Computed values

Crystal	System	Functional	Remark	Result
a free-standing (110) film of 3 cation layers cut from tetragonal (P42/nmc) HfO2	indexed on a 3.6 × 3.6 × 5.2 Å cell, bare	r2SCAN on r2SCAN+rVV10 geometries	not checked against measurements; the film left that phase as it relaxed, and what it became depends on the search	surface excess energy per unit area relative to the parent crystal, averaged over both sides 1.397 J/m²; relative energy with the bulk monoclinic (P21/c) phase set to zero 903.3 meV per cation; size of the vacuum-level shift from one face to the other 0.01 eV
free-standing (101) slab of tetragonal (P42/nmc) Hf0.5Zr0.5O2 with 3 cation layers	indexed on a 3.6 × 3.6 × 5.2 Å cell, Hf and Zr in alternate planes, in-plane lattice relaxed, with areas as cut, bare	one-shot HSE06 on r2SCAN+rVV10 orbitals and geometries	not checked against measurements; the film left that phase as it relaxed, and what it became depends on the search	surface excess energy per unit area relative to the parent crystal, averaged over both sides 0.913 J/m²; relative energy with the bulk monoclinic (P21/c) phase set to zero 554.0 meV per cation
freestanding (001)-oriented ZrO2 thin film 6 cation layers thick, cut from the ferroelectric orthorhombic Pca2_1 phase	polar axis [001], substitutions of 2 F for one O, 1 per side per 27 Å², surfaces named by the polarization before relaxation	r2SCAN on r2SCAN+rVV10 geometries	not checked against measurements; the film left that phase as it relaxed, and what it became depends on the search	excess energy normalised to surface area, averaged over both sides, taking the crystal and free HF and H2O at 0 K as zero -0.257 J/m²; energy with respect to the bulk monoclinic (P21/c) phase and isolated HF and H2O molecules at 0 K -21.3 meV per cation; difference in vacuum energy level, positively poled face minus negatively poled face 0.00 eV